At the HISS level, hexagonal Hf3ZrIn3 (P6_3/m) shows a N(E) within ~0.4 eV of E_F of 0.448 states/eV per atom.
According to HISS, orthorhombic Ta4Cr3 (Cmmm) has a N(E) within ~0.4 eV of E_F of 0.520 states/eV per atom.
At the BEEF-vdW level, monoclinic WRh2 (P2_1/m) shows a N(E) within ~0.4 eV of E_F of 0.733 states/eV per atom.
At the r²SCAN level, substitutional gallium on the platinum site (site 1 of 2) in orthorhombic Pt2Al (Pnma) (1 in 16) shows a N(E) within ~0.4 eV of E_F of 0.290 states/eV per atom.
At the r²SCAN level, a neutral Mg vacancy in MgZr3Rh4 (R-3m) (32-atom cell) shows a N(E) within ~0.4 eV of E_F of 0.672 states/eV per atom.
At the HSE level, ZrRhAl5 (P4/mmm) shows a N(E) within ~0.4 eV of E_F of 0.245 states/eV per atom.
At the BEEF-vdW level, substitutional tin on the germanium site (7-fold site) in orthorhombic Pt3Ge2 (Cmcm) (1 in 12) shows a N(E) within ~0.4 eV of E_F of 0.390 states/eV per atom.
At the r²SCAN+rVV10 level, Ag substituting for Pt (next to 8 Nb and 4 Pt) in Nb2Pt3 (C2/m) (1 in 21) shows a N(E) within ~0.4 eV of E_F of 0.598 states/eV per atom.